First-principles data

With r2SCAN, we obtain for an O atom (bonded to 2 In, 1 Ga and 1 Zn; 2.82 Å from the defect) at interstitial H (charge -1; as H on metal; nearest metals Zn at 1.6 Å, In at 2.1 Å, Ga at 2.3 Å, Ga at 2.9 Å and Ga at 3.0 Å) in InGaZnO4 (amorphous, quench rate = 270 K/ps) (remark: not checked against measurements; a learned potential made the glass; usually not the lowest form at this charge; without the cell's charged background, about 0.2 eV higher per unit of positive charge; with the core hole its sign may differ) an initial-state O 1s core-level shift (CLS) from the mean O binding energy in the defect-free film of 0.19 eV and an initial-state O 1s core-level binding energy shift relative to the same atom in the defect-free structure of -0.20 eV. With rev-vdW-DF2//r2SCAN+rVV10, we obtain for the reaction O-Si(OEt)3* + H2O → O-Si(OH)(OEt)2* + EtOH (co-reactant's ligand exchange; following O-H* + Si(OEt)4 → O-Si(OEt)3* + EtOH; the grafted Si is bonded to one O of the surface) on amorphous SiO2 surface with an OH density of 4.1 nm⁻² (surface supercell of 1.45 nm²) (remark: not checked against measurements; one patch of a glass that a learned potential made) a precursor-state adsorption energy before reaction (negative = bound) of -0.46 eV, an energy of the separated products relative to the separated reactants of 0.25 eV, a reaction energy ΔE, separated reactants → separated products, at the most favorable site found of 0.06 eV, a product-complex energy relative to the separated reactants (products adsorbed, not yet desorbed) of 0.00 eV and an energy required to desorb the gaseous product of 0.25 eV. Calculations on interstitial Mo in monoclinic HfO2 (space group P21/c) (charge -1, spin 1/2, about C1 symmetry, nucleus: Hf with 7 O at 2.03 to 2.26 Å, 3.59 Å from the atom with the most spin) with DD-PBE0 on HSE06 geometries yield a net unpaired spin inside the atomic Voronoi polyhedron of 0.005 electrons.